DFT results

Formula & Space group & Functional & Result \\
\hline
silver plumbite (Ag2PbO2) & C2/c, No. 15 & r²SCAN & EFG Vzz (Pb) -32.7 ×10²¹ V/m²; EFG asymmetry parameter η at the Pb site 0.59; EFG Vzz (O) -3.83 ×10²¹ V/m²; EFG asymmetry parameter η at the O site 0.64; absolute value of the nuclear quadrupole coupling constant of oxygen 2.37 MHz; highest nuclear quadrupole resonance frequency of oxygen 0.666 MHz \\
Ca10Bi3Sb3 & P-62m, No. 189 & r2SCAN+rVV10 & EFG Vzz (Bi) 13.2 ×10²¹ V/m²; EFG asymmetry parameter η at the Bi site 0.65; absolute value of the nuclear quadrupole coupling constant of bismuth 134 MHz; highest nuclear quadrupole resonance frequency of bismuth 21.6 MHz; EFG Vzz (Sb) 4.86 ×10²¹ V/m²; EFG asymmetry parameter η at the Sb site 0.88 \\
TiMoS3 & P2_1/m, No. 11 & r²SCAN & EFG Vzz (Ti) -2.88 ×10²¹ V/m²; EFG asymmetry parameter η at the Ti site 0.67; absolute value of the nuclear quadrupole coupling constant of titanium 17.2 MHz; highest nuclear quadrupole resonance frequency of titanium 3.51 MHz; EFG Vzz (Mo) -8.83 ×10²¹ V/m²; EFG asymmetry parameter η at the Mo site 0.13 \\
Rb3PaNp3S8 & R-3m, No. 166 & r2SCAN+rVV10 & EFG Vzz (Rb) -5.34 ×10²¹ V/m²; EFG asymmetry parameter η at the Rb site 0.39; absolute value of the nuclear quadrupole coupling constant of rubidium 17.2 MHz; highest nuclear quadrupole resonance frequency of rubidium 8.83 MHz \\
C15H18ClIN2O2Pt & P-1 & r2SCAN+rVV10 & EFG Vzz (I) 51.1 ×10²¹ V/m²; EFG asymmetry parameter η at the I site 0.08; absolute value of the nuclear quadrupole coupling constant of iodine 850 MHz; highest nuclear quadrupole resonance frequency of iodine 255 MHz; EFG Vzz (Cl) 24.3 ×10²¹ V/m²; EFG asymmetry parameter η at the Cl site 0.08 \\
SrAgBeF5 & Cmcm & r²SCAN & EFG Vzz (Ag) -13.6 ×10²¹ V/m²; EFG asymmetry parameter η at the Ag site 0.65; EFG Vzz (Sr) 1.13 ×10²¹ V/m²; EFG asymmetry parameter η at the Sr site 0.66; absolute value of the nuclear quadrupole coupling constant of strontium 8.35 MHz; highest nuclear quadrupole resonance frequency of strontium 1.34 MHz \\
Cs5AuP2 & P6_3/mmc, No. 194 & r2SCAN+rVV10 & EFG Vzz (P) 2.82 ×10²¹ V/m²; EFG asymmetry parameter η at the P site 0.00 \\
Tl3Bi3UTe8 & R-3m & r2SCAN+rVV10 & EFG Vzz (Tl) -4.38 ×10²¹ V/m²; EFG asymmetry parameter η at the Tl site 0.28; EFG Vzz (Bi) 9.63 ×10²¹ V/m²; EFG asymmetry parameter η at the Bi site 0.30; absolute value of the nuclear quadrupole coupling constant of bismuth 98.3 MHz; highest nuclear quadrupole resonance frequency of bismuth 16.3 MHz \\
V3MoB4 & Pmm2, No. 25 & r²SCAN & EFG Vzz (Mo) 2.46 ×10²¹ V/m²; EFG asymmetry parameter η at the Mo site 0.37; absolute value of the nuclear quadrupole coupling constant of molybdenum 1.31 MHz; highest nuclear quadrupole resonance frequency of molybdenum 0.382 MHz \\
TaCo & P6_3/mmc, No. 194 & r²SCAN & EFG Vzz (Co) -1.96 ×10²¹ V/m²; EFG asymmetry parameter η at the Co site 0.36; absolute value of the nuclear quadrupole coupling constant of cobalt 19.9 MHz; highest nuclear quadrupole resonance frequency of cobalt 4.21 MHz \\
CaBi(AsO4)2 & I-4 & r²SCAN & EFG Vzz (Ca) -0.01 ×10²¹ V/m²; EFG Vzz (Bi) 6.88 ×10²¹ V/m²; EFG asymmetry parameter η at the Bi site 0.00; absolute value of the nuclear quadrupole coupling constant of bismuth 70.2 MHz; highest nuclear quadrupole resonance frequency of bismuth 11.7 MHz \\
Ca8Pd2Au3 & Cmmm, No. 65 & r²SCAN & EFG Vzz (Pd) -2.19 ×10²¹ V/m²; EFG asymmetry parameter η at the Pd site 0.04; absolute value of the nuclear quadrupole coupling constant of palladium 35.0 MHz; highest nuclear quadrupole resonance frequency of palladium 10.5 MHz \\